{"compound": "calcium difluoride (CaF2)", "space_group": "Fm-3m", "system": "rhodium at the calcium position", "method": "G₀W₀@r2SCAN + r2SCAN relaxation energies", "remark": "less sure for a partly filled d or f shell; the host's gap may be too narrow; not converged with the cell's size; not checked against measurements", "(+/2+) CTL above the VBM [eV]": 3.31}
{"compound": "alpha-aluminium oxide", "space_group": "R-3c", "system": "defect pair of a missing oxygen atom and carbon at the aluminum position, spin magnetic moments of 0 and 1 μB in charge states +1 and 0, respectively, metastable in charge state 0", "method": "DD-r2SCAN", "remark": "one charge is never the lowest (negative U)", "(0/+) CTL above the VBM [eV]": 5.75, "donor ionization energy (0/+) [eV]": 4.40}
{"compound": "bixbyite In2O3", "space_group": "Ia-3", "system": "N on O's site next to Sn on In's site, in its lowest form at each charge", "method": "DD-r2SCAN", "remark": "not checked against measurements", "(0/+) CTL above the VBM [eV]": 1.97, "dε(+1/0)/dP, referenced to the VBM [meV/GPa]": -4, "∂(E_CBM − ε(+1/0))/∂P [meV/GPa]": 40}
{"compound": "ordered Mg0.5Zn0.5Se", "space_group": "P-4m2", "system": "boron at the zinc position, ordered alloy", "method": "DD-RSH-CAM", "remark": "this method missed its lab check", "(−/+) CTL above the VBM [eV]": 3.38, "(−/+) CTL below the CBM [eV]": 0.37}
{"compound": "ordered Hf0.5Zr0.5O2", "space_group": "Cmmm", "system": "rhodium at the hafnium position", "method": "DD-RSH-CAM", "remark": "less sure for a partly filled d or f shell; an unsure finite-size correction", "(5−/3−) CTL above the VBM [eV]": 6.10, "(5−/3−) CTL below the CBM [eV]": 0.42}
{"compound": "β-gallia", "space_group": "C2/m", "system": "gold interstitial", "method": "r2SCAN with HSE06 band edges", "remark": "a lower state may be missing; spin-orbit coupling matters here, and is left out; less sure for a partly filled d or f shell; a charge may not be stable; the host's gap may be too narrow", "(−/+) CTL above the VBM [eV]": 4.15, "(−/+) CTL below the CBM [eV]": 0.04}
{"compound": "4H-carborundum", "space_group": "P6_3mc", "system": "defect pair of a hydrogen interstitial and a missing silicon atom, lowest-energy structure taken separately for each charge", "method": "HSE06", "remark": "the spin is unsure; not checked against measurements", "acceptor ionization energy (−/0) [eV]": 1.43, "dε(0/-1)/dP, referenced to the VBM [meV/GPa]": -6, "∂(E_CBM − ε(0/-1))/∂P [meV/GPa]": 9}
{"compound": "B-Nb2O5", "space_group": "C2/c", "system": "N on O's site, on the 8f site with 2 Nb neighbours at a mean 1.94 Å", "method": "HSE06", "remark": "an unsure finite-size correction; the host's gap is unsure; not checked against measurements", "(5+/7+) CTL above the VBM [eV]": 1.62, "(5+/7+) CTL below the CBM [eV]": 2.46}
{"compound": "zinc-blende ZnS", "space_group": "F-43m", "system": "chromium at the zinc position, total spin moment of 4 μB in the 0 charge state and 5 μB in the -1 charge state", "method": "r2SCAN", "remark": "this method missed its lab check", "acceptor ionization energy (−/0) [eV]": 2.11, "(−/0) CTL below the CBM [eV]": 0.60, "measured": "ZnS (phase not stated): defect level above the valence band 2.48 eV (for Cr, acceptor (-/0), substitutional on cation site)"}
{"compound": "cubic yttrium(III) oxide", "system": "missing yttrium atom, Y sublattice position coordinated by 6 O atoms, mean separation 2.28 Å, total spin magnetization 3 μB (charge state +2), 2 μB (charge state +1)", "method": "HSE06", "remark": "the spin is unsure", "(+/2+) CTL above the VBM [eV]": 0.68, "(+/2+) CTL below the CBM [eV]": 4.98}
{"compound": "single interstitial Ga atom in a-La2Si2O7", "system": "averaged over cells with only the lowest-energy site of each counted", "method": "PBEsol on r2SCAN geometries", "remark": "not checked against measurements; a learned potential made the glass", "(+/3+) CTL above the VBM [eV]": 2.51, "(0/+) CTL above the VBM [eV]": 3.56}
{"compound": "beta-Si3N4", "space_group": "P63/m", "system": "Al on Si's site next to Mg on Si's site, in its lowest form at each charge", "method": "HSE06", "remark": "not checked against measurements", "acceptor ionization energy (−/0) [eV]": 0.53, "dε(0/-1)/dP, referenced to the VBM [meV/GPa]": 0, "∂(E_CBM − ε(0/-1))/∂P [meV/GPa]": 14}
{"compound": "monoclinic HfO2", "space_group": "P21/c", "system": "Y on Hf's site next to a vacancy of O, in its lowest form at each charge", "method": "r2SCAN", "remark": "its two charges lie on unlike sites or axes; not checked against measurements", "acceptor ionization energy (−/0) [eV]": 3.77, "dε(0/-1)/dP, referenced to the VBM [meV/GPa]": 2, "∂(E_CBM − ε(0/-1))/∂P [meV/GPa]": 3}
{"compound": "MgZn3Se4", "space_group": "P-43m", "system": "Sc on Mg's site, an ordered alloy", "method": "r2SCAN with HSE06 band edges + a polaron self-interaction correction", "remark": "less sure for a partly filled d or f shell; the host's gap may be too narrow; this method missed its lab check", "(0/+) CTL above the VBM [eV]": 2.42, "donor ionization energy (0/+) [eV]": 0.22}
{"compound": "rhombohedral LaAlO3", "space_group": "R-3c", "system": "Cu on Al's site, net spin 1 μB at charge -1 and 0 μB at charge -2", "method": "DD-r2SCAN", "(2−/−) CTL above the VBM [eV]": 5.01, "(2−/−) CTL below the CBM [eV]": 1.23}
{"compound": "ordered In0.5Al0.5P", "space_group": "P-4m2", "system": "carbon interstitial", "method": "r2SCAN with HSE06 band edges", "remark": "a lower state may be missing; a charge may not be stable", "(+/2+) CTL above the VBM [eV]": 0.18, "(+/2+) CTL below the CBM [eV]": 2.08}